{"compound": "amorphous InGaZnO4 of low density (5.53 g/cm³)", "system": "O atom (bonded to 2 In and 1 Zn; 1.69 Å from the defect) at an O vacancy (charge +2; the missing O was bonded to 3 In and 1 Zn; nearest metals In at 2.2 Å, In at 2.4 Å, In at 2.8 Å, In at 3.3 Å and Zn at 3.5 Å)", "method": "HSE06 on r²SCAN geometries", "remark": "such values missed their lab check; a learned potential made the glass; includes a lasting rearrangement of the glass", "¹⁷O quadrupolar coupling constant C_Q [MHz]": 5.47}
{"compound": "low quartz (silicon(IV) oxide)", "system": "aluminum-on-silicon substitution paired with a fluorine-on-oxygen substitution, charge -1, spin 1/2, about C1 symmetry, nucleus: F with 1 Al at 1.76 Å, part of the defect, 2.08 Å from the atom with the most spin", "method": "PBEsol on HSE06 geometries", "remark": "this charge is never the stable one; in a test radical the isotropic part was over 25% off the all-electron value", "isotropic ¹⁹F hyperfine coupling constant [MHz]": 907, "anisotropic ¹⁹F hyperfine constant b (A∥ = a + 2b) [MHz]": 208}
{"compound": "surface reaction N2H4(ads) → 2 NH2(ads) on Ru(0001) with NH preadsorbed at a coverage of 9.8 nm⁻²", "system": "1.02 nm² surface supercell", "method": "RPBE//rev-vdW-DF2", "remark": "the barrier may be too high, as the path starts above the reactants' lowest state; the layer rearranges into a higher form than its reference, and a lower one may exist; any barrier to entering the layer is left out", "E_TS relative to the gas-phase reactant [eV]": 1.02}